First-principles data

DFT-r2SCAN run on tetragonal NiRhPd6 [P4/mmm] finished: Ni–Pd nearest-neighbor distance = 2.71 Å, nearest-neighbour spacing d(Pd–Pd) = 2.71 Å, Rh–Pd nearest-neighbor distance = 2.73 Å
r²SCAN+rVV10 run on orthorhombic Cs2MgSe2 [Ibam] finished: Mg–Se nearest-neighbor distance = 2.59 Å, Cs–Se nearest-neighbor distance = 3.62 Å
r²SCAN+rVV10 run on orthorhombic NiGeS3 [Amm2] finished: Ni–S nearest-neighbor distance = 2.19 Å, Ge–S nearest-neighbor distance = 2.21 Å
DFT-r2SCAN run on monoclinic Y3Au8Al3 [C2/m] finished: Au–Al nearest-neighbor distance = 2.46 Å, Y–Au nearest-neighbor distance = 3.02 Å
DFT-r2SCAN run on Ni5Rh3 [I-4m2] finished: nearest-neighbour spacing d(Ni–Ni) = 2.51 Å, Ni–Rh nearest-neighbor distance = 2.53 Å
DFT-r2SCAN run on TaCoRuSn [F-43m] finished: Co–Sn nearest-neighbor distance = 2.72 Å, Ta–Co nearest-neighbor distance = 2.72 Å, Ta–Ru nearest-neighbor distance = 2.72 Å
r²SCAN+rVV10 run on tetragonal Ba2Pd3SnSb4 [P-4m2] finished: Pd–Sb nearest-neighbor distance = 2.67 Å, Sn–Sb nearest-neighbor distance = 2.88 Å, Ba–Sb nearest-neighbor distance = 3.59 Å
DFT-r2SCAN run on Fe2NiIr3 [Cmmm] finished: Ni–Ir nearest-neighbor distance = 2.59 Å, Fe–Ir nearest-neighbor distance = 2.60 Å
DFT-r2SCAN run on orthorhombic RhPt3Ga2 [Pmc2_1] finished: Pt–Ga nearest-neighbor distance = 2.52 Å, Rh–Ga nearest-neighbor distance = 2.54 Å
DFT-r2SCAN run on monoclinic Be2V2O7 [C2/c] finished: Be–O nearest-neighbor distance = 1.60 Å, V–O nearest-neighbor distance = 1.67 Å
DFT-r2SCAN run on cubic NiBe [Pm-3m] finished: Ni–Be nearest-neighbor distance = 2.24 Å
r²SCAN+rVV10 run on tetragonal Sr2CaInO [P4/mmm] finished: Ca–O nearest-neighbor distance = 2.34 Å, Sr–O nearest-neighbor distance = 2.64 Å, Sr–In nearest-neighbor distance = 3.53 Å